DFT results

Cu₂GaBiSe₄ (I4̄, no. 82); r2SCAN meta-GGA; calculated smallest direct gap 1.282 eV
HfO2 (P42/nmc); HSE06@PBE; calculated smallest direct gap 6.562 eV; vs experiment: HfO2 (phase not stated): smallest direct gap 5.9 eV
double perovskite Ba₂CaIrO₆; DFT (PBEsol) (remark: not the ground state); largest spin moment on one atom 1.288 μB
Hf₃Ni₂Si₃ (Cmcm, no. 63), biaxial ε_∥ = +1%, (001) plane; r2SCAN meta-GGA; calculated band gap 0.00 eV